According to r2SCAN, Mg2InSbO6 (space group R3) has a modulus of elasticity in shear of 88 GPa and a Young's modulus of 224 GPa.

According to r2SCAN, TbAl4 (space group No. 74) has a modulus of elasticity in shear of 59 GPa and a Young's modulus of 144 GPa.

At the r2SCAN level, Fe4Co (space group No. 139) shows a modulus of elasticity in shear of 93 GPa and a Young's modulus of 240 GPa.

According to r2SCAN, Lu2RuSn2 (space group No. 12) has a modulus of elasticity in shear of 40 GPa and a Young's modulus of 105 GPa.

At the r2SCAN level, SrGaGe2 (space group No. 63) shows a modulus of elasticity in shear of 12 GPa and a Young's modulus of 34 GPa.

At the r2SCAN+rVV10 level, Cu2CdSnTe2Se2 (space group No. 42) shows a modulus of elasticity in shear of 21 GPa and a Young's modulus of 55 GPa.

At the r2SCAN level, Ca2AlSnSi2O9F (space group No. 1) shows a modulus of elasticity in shear of 69 GPa and a Young's modulus of 175 GPa.

According to r2SCAN, Ca4Ir8P7 (space group No. 11) has a modulus of elasticity in shear of 66 GPa and a Young's modulus of 176 GPa.